Compound; Symmetry; Functional; Remark; Result; measured
FePd3Co3Al; P-4m2; PET-OMat-S (machine-learned potential); -; "G_Hill 48.37 GPa; E_VRH 130.4 GPa; C11 160.0 GPa; C12 132.0 GPa; C13 128.5 GPa; C33 199.9 GPa"; -
antiperovskite Sr3SnO; -; WC; -; "G_Hill 40.89 GPa; E_VRH 96.97 GPa; C11 102.6 GPa; C12 25.89 GPa; C44 42.66 GPa"; -
BaCaHf2O6; Pmm2; r2SCAN meta-GGA; -; "G_Hill 86.73 GPa; E_VRH 220.0 GPa; Poisson's ratio (Voigt–Reuss–Hill average) 0.268; vL (polycrystal) 6.061 km/s; polycrystalline shear wave velocity 3.412 km/s"; -
Ga4As3P; P-43m; r2SCAN meta-GGA; -; "G_Hill 49.79 GPa; E_VRH 122.6 GPa; C11 123.4 GPa; C12 52.17 GPa; C44 62.33 GPa"; -
Y2Sc2GaN5; R3m; PET-OMAD-S (machine-learned potential); -; "G_Hill 92.85 GPa; E_VRH 238.7 GPa; C11 338.6 GPa; C12 129.7 GPa; C13 90.17 GPa; C33 369.2 GPa"; -
W4GeC3; P-43m; MACE-MPA-0 (machine-learned potential); -; "G_Hill 10.47 GPa; E_VRH 30.42 GPa; C11 143.5 GPa; C12 88.34 GPa; C44 4.73 GPa"; -
Hf3ZrN2; Imma; SevenNet-l3i5 (machine-learned potential); -; "G_Hill 57.86 GPa; E_VRH 156.5 GPa; maximum zone-centre phonon frequency ω_max of the modelled cell 524.8 cm^-1; relative energy vs. Amm2 ordering 0.865 meV per atom"; -
Al7PAs5Sb; R3m; PET-OMAD-S (machine-learned potential); -; "G_Hill 34.47 GPa; E_VRH 88.09 GPa; Poisson's ratio (Voigt–Reuss–Hill average) 0.278; Vickers hardness HV from an empirical formula 5.204 GPa; vL (polycrystal) 5.546 km/s; polycrystalline shear wave velocity 3.076 km/s"; -
Ti4VCN4; R3m; GFN1-xTB (tight binding); -; "G_Hill 105.3 GPa; E_VRH 273.6 GPa; C11 389.3 GPa; C12 185.6 GPa; C13 140.3 GPa; C33 347.6 GPa"; -
Cu2GeO4; I-42m; SevenNet-l3i5 (machine-learned potential); doubtful: it relaxed to a cell whose proportions differ from the given one's by over 8%; "G_Hill 27.73 GPa; E_VRH 74.88 GPa; C11 193.9 GPa; C12 125.6 GPa; C13 70.97 GPa; C33 59.13 GPa"; -
MgZrTa2O8; Cm; SevenNet-0+D3(BJ) (machine-learned potential); -; "G_Hill 31.85 GPa; E_VRH 86.13 GPa; Poisson's ratio (Voigt–Reuss–Hill average) 0.352; vL (polycrystal) 4.596 km/s; polycrystalline shear wave velocity 2.197 km/s; Debye temperature ΘD from the average sound velocity 315.3 K"; -
tellurium (Te); Pm-3m; PET-MAD-S 1.6 (machine-learned potential); -; "G_Hill 8.51 GPa; E_VRH 24.10 GPa; C11 90.52 GPa; C12 26.43 GPa; C44 1.91 GPa; Poisson's ratio (Voigt–Reuss–Hill average) 0.416"; "Te (P3121): Young's modulus = 41 GPa; Te (hexagonal, P3121): Poisson's ratio = 0.33; Te (trigonal, P3121): shear modulus = 16 GPa"